Calculated properties

Within r²SCAN with HSE06 band edges, a Sr antisite on the Sn site (Sr(Sn)) in orthorhombic strontium stannate in Pnma, No. 62 (optimal growth conditions for forming the defect) (remark: further charges may be stable) is found to have a formation energy with Fermi level at valence band top (charge 0) of 5.38 eV, a formation energy with Fermi level at valence band top (charge -1) of 5.55 eV and a formation energy with Fermi level at valence band top (charge -2) of 7.10 eV.
Sb on the Ge site (Sb(Ge)) in Cu2CdGeTeSe3 in Cm, No. 8 (optimal growth conditions for forming the defect) was studied in r²SCAN+rVV10 with HSE06 band edges, where its formation energy with Fermi level at valence band top (charge +1) equals 0.66 eV, its formation energy with Fermi level at valence band top (charge 0) equals 1.24 eV and its formation energy with Fermi level at valence band top (charge -1) equals 2.16 eV.
Within r²SCAN with HSE06 band edges, F on the O site (F(O)) in orthorhombic calcium zirconate (8d site (0.2, 0.56, 0.7), growth conditions most favorable to the defect) (remark: further charges may be stable) is found to have a formation energy with Fermi level at valence band top (charge +1) of -3.95 eV, a formation energy with Fermi level at valence band top (charge 0) of 1.42 eV and a formation energy with Fermi level at valence band top (charge -1) of 7.36 eV.
Within r²SCAN+rVV10 with HSE06 band edges, O on Sb's site in Sr5Al2Sb6 in Pnma (site 8d at 0.17 0.56 0.17, in the growth that favours it most) (remark: further charges may be stable) is found to have a formation energy with Fermi level at valence band top (charge +1) of 1.74 eV, a formation energy with Fermi level at valence band top (charge -1) of 3.34 eV, a formation energy with Fermi level at valence band top (charge -2) of 4.79 eV and a formation energy with Fermi level at valence band top (charge -3) of 6.01 eV.